| Formula | Space group | Case | Functional | Remark | Result |
|---|---|---|---|---|---|
| Zn6Se5S | P31m | - | DFT-LDA | - | electron band mass 0.10 m0 |
| Al1 Cu1 Ni1 Pd1 | I-4m2 | - | GGA-PBEsol | - | calculated energy gap 0.00 eV |
| Sn2Mo2SSe7 | P3m1 | on the lattice of Ti2Mo2SSe7 | r2SCAN+rVV10 | - | mean nearest-neighbor separation 2.593 Å; average of the 6 shortest interatomic distances from the Sn site 2.679 Å |
| Ca1 Cu4 In1 | F-43m | under uniaxial strain of -0.75% in the [001] direction | PET-OMat-S (machine-learned potential) | - | atomic volume 15.9 Å³/atom |
| rhombohedral KNbO3 | - | under uniaxial strain of -0.75% in the [1-100] direction | r²SCAN | - | elastic strain energy 0.277 meV/atom; σ (uniaxial, tension positive) -0.702 GPa |
| Y3Sc2InN6 | Cmmm | - | r²SCAN | - | ΔHf -1.67 eV per atom |
| As1 C2 Se1 Zr4 | P-6m2 | - | GGA-PBEsol | - | density of states N(E) averaged over approximately EF ± 0.2 eV 0.380 states/eV per atom; arithmetic mean of the Voigt and Reuss shear moduli 109.2 GPa; Young's modulus (Voigt–Reuss–Hill average) 269.7 GPa; elastic modulus C11 279.4 GPa; elastic modulus C12 97.11 GPa; elastic modulus C13 117.5 GPa |
| Hf2 Se3 Te3 Ti1 | P3m1 | - | r2SCAN+D3(BJ) | - | density of states N(E) averaged over approximately EF ± 0.2 eV 0.224 states/eV per atom |
| Ag3 Hf1 Na1 Se4 | P-43m | - | WC | - | calculated energy gap 1.04 eV |
| Co1 Cu4 Nb1 | F-43m | - | HSE | - | atomic volume 12.4 Å³/atom |
| Ca1 Li2 O1 S1 | P4/mmm | - | GGA-PBEsol | - | reciprocal of the direction-averaged inverse hole effective mass 0.711 m0; arithmetic mean of the Voigt and Reuss shear moduli 51.06 GPa; Young's modulus (Voigt–Reuss–Hill average) 123.1 GPa; elastic modulus C11 132.1 GPa; elastic modulus C12 53.23 GPa |
| Ir1 Rh1 Ta1 Zn1 | I-4m2 | - | PBEsol+DMFT | - | largest long-lived d-shell local moment in the paramagnetic state 0.005 μ_B; largest unscreened (instantaneous) d-shell local moment 1.188 μ_B; mass enhancement factor 1.030 |
| Cu3 Ir1 | Pmm2 | - | r²SCAN | - | calculated energy gap 0.00 eV |
| Ca2 Ge2 Hf1 O10 Zr1 | P-1 | - | HLE17 | - | electron band mass 0.66 m0 |
| ordered RhSn1.5Ge0.5 | Fmm2 | - | BEEF-vdW | - | atomic volume 19.6 Å³/atom |
| Bi1 Nb1 Ti1 V1 | I4/mmm | biaxial ε∥ = -1%, (100) plane | GGA-PBEsol | - | density of states N(E) averaged over approximately EF ± 0.2 eV 0.760 states/eV per atom; elastic strain energy 2.851 meV/atom; average of the two in-plane principal stresses (tension taken as positive) -2.577 GPa |
| Cr1 Rh2 | P6_3/mmc | - | SevenNet-l3i5 (machine-learned potential) | - | elastic modulus C44 69.72 GPa; Poisson's ratio (Voigt–Reuss–Hill average) 0.352; isotropic aggregate VP 5.314 km/s; polycrystalline shear wave velocity 2.537 km/s; Debye temperature from elastic constants 356.7 K |
| Ag1 Mg2 Pd1 | P4/mmm | - | r²SCAN | - | atomic volume 16.8 Å³/atom |
| C1 V2 | P-3m1 | under uniaxial strain of +1.2% in the [11-20] direction | HISS | doubtful: the cells may differ in a second way, such as a distortion that only some of them made, so their differences needn't come from the stated change; without LO-TO splitting | highest optical phonon frequency at Γ 756 cm-1 |
| Hf3 Nb3 Pd2 | Immm | - | GGA-PBEsol | - | density of states N(E) averaged over approximately EF ± 0.4 eV 0.899 states/eV per atom; arithmetic mean of the Voigt and Reuss shear moduli 34.33 GPa; Young's modulus (Voigt–Reuss–Hill average) 95.96 GPa; highest zone-center phonon frequency of the computed cell 214.2 cm-1; Poisson's ratio (Voigt–Reuss–Hill average) 0.398; isotropic aggregate VP 4.138 km/s |
| F4 Zr1 | Fdd2 | - | r2SCAN0 | - | calculated direct band gap 9.650 eV |
| Fe1 Mn2 Ni4 Pt2 | Immm | - | GGA-PBEsol | not the ground state | ΔHf -0.10 eV per atom |
| Fe1 Ga2 Te4 | P-42m | - | HSE | not the ground state | ΔHf -0.43 eV per atom |
| Pb4 S1 Se2 Te1 | Cmmm | - | SevenNet-0 (machine-learned potential) | - | lowest zone-center optical phonon frequency (negative if imaginary) 31.12 cm-1 |